## TiSiC2 (P3m1)
DFT (PBEsol) results
bulk modulus B0: 180 GPa

## WSiC2 (P3m1)
MACE-MPA-0 (machine-learned potential) results
bulk modulus B0: 166 GPa

## YPS4 (I-4)
DFT (PBEsol) results
bulk modulus B0: 30 GPa

## NaInSe2 (C2/m)
PET-OMAD-S (machine-learned potential) results
bulk modulus B0: 41 GPa